K2NiF4-type ZrBa2S4
functional: DFT-PBEsol
calculated bandgap: 0.48 eV

GaAlB2N4 in P3m1, (11-20) surface, 4.3 Å film
functional: PBE0@PBE
calculated bandgap: 3.53 eV

GaInAsSb in #156
functional: LAK
calculated bandgap: 0.27 eV

SnSi2O6 in #21
functional: PBE0@PBE
calculated bandgap: 5.93 eV